We ran DFT-PBEsol on a sheet of VTe2 and found that its near-E_F spin polarization is -23.98 %. When Ru5Co (P-6m2) is calculated with DFT-PBEsol, the near-E_F spin polarization is -2.20 %. When BiVO2Se2 (P-6m2) is calculated with DFT (LDA), the near-E_F spin polarization is -18.05 % and the maximum spin magnetic moment on a single atom is 0.301 μ_B. When PbFe2SnO6 (P4/mmm) is calculated with DFT-PBE, the near-E_F spin polarization is 3.96 % and the maximum spin magnetic moment on a single atom is 2.667 μ_B. We ran DFT-r2SCAN on Bi2RuFeO6 (R3) (biaxial ε_∥ = -2%, (0001) plane) and found that its near-E_F spin polarization is 12.27 % and its maximum spin magnetic moment on a single atom is 3.915 μ_B. When Li3Os3PdO8 (R-3m) is calculated with DFT-PBEsol, the near-E_F spin polarization is -26.07 % and the maximum spin magnetic moment on a single atom is 0.676 μ_B. We ran PBE+rVV10L on MnSe (P6_3/mmc) (remark: not the ground state) and found that its near-E_F spin polarization is 8.73 % and its maximum spin magnetic moment on a single atom is 3.873 μ_B. When Ca2TiVO6 (P4/mmm) is calculated with DFT-PBE, the near-E_F spin polarization is 43.82 %. We ran DFT-PBEsol on TiCo (Pm-3m) (remark: not the ground state; doubtful) and found that its near-E_F spin polarization is 16.33 %. We ran DFT-PBEsol on Sr2TiRuO6 (P4/mmm) (biaxial ε_∥ = -2.25%, (001) plane) (remark: doubtful) and found that its near-E_F spin polarization is 23.24 % and its maximum spin magnetic moment on a single atom is 0.406 μ_B. When EuAl4 (I4/mmm) is calculated with DFT-PBEsol (remark: doubtful), the near-E_F spin polarization is 29.97 %. When anti-ThCr2Si2-type Er2BiO2 (I4/mmm) (at 4 GPa) is calculated with DFT-PBEsol, the near-E_F spin polarization is -95.58 % and the maximum spin magnetic moment on a single atom is 2.699 μ_B. When Ba2Mn3As2O2 (I-4m2) (uniaxial strain ε = -3% along [110]) is calculated with DFT-PBEsol (remark: doubtful), the near-E_F spin polarization is -44.01 %. When Sr2RuSnO6 (P4/mmm) (P = 4 GPa) is calculated with DFT-PBE (remark: not the ground state; doubtful), the near-E_F spin polarization is -14.90 % and the maximum spin magnetic moment on a single atom is 1.241 μ_B. When Ti3Co3Ge2Si (P-62m) is calculated with SCAN, the near-E_F spin polarization is 8.39 % and the maximum spin magnetic moment on a single atom is 0.591 μ_B. When Mn3Co3In2 (P-4m2) is calculated with DFT-PBEsol (remark: doubtful), the near-E_F spin polarization is -49.99 %. We ran DFT-PBE on CoAu2InSn (P3m1) and found that its near-E_F spin polarization is -55.33 % and its maximum spin magnetic moment on a single atom is 1.640 μ_B. When Fe2Co3Ag3 (P4mm) (uniaxial strain ε = -1.2% along [100]) is calculated with DFT-PBE (remark: doubtful), the near-E_F spin polarization is -52.56 %. When La2MnAlO6 (P4/mmm) (at 4 GPa) is calculated with DFT-r2SCAN (remark: doubtful), the near-E_F spin polarization is 88.91 %. When Li2FeO3 (C2/m) is calculated with vdW-DF (remark: doubtful: the average over energy may be far from the value at the Fermi level itself, and can even change the other way), the near-E_F spin polarization is -99.84 %. We ran DFT-PBEsol on Nd2Au2GaBi (P-6m2) and found that its near-E_F spin polarization is 86.37 % and its maximum spin magnetic moment on a single atom is 3.405 μ_B. We ran DFT-PBEsol on spinel Co2TiO4 (Fd-3m) (remark: doubtful: the average over energy may be far from the value at the Fermi level itself, and can even change the other way) and found that its near-E_F spin polarization is -92.02 %. We ran DFT-PBE on La2MoN2O2 (P-6m2) (P = 2.5 GPa) (remark: doubtful) and found that its near-E_F spin polarization is -30.07 %. When cubic SrRuO3 (Pm-3m) is calculated with DFT-r2SCAN, the near-E_F spin polarization is -63.41 %.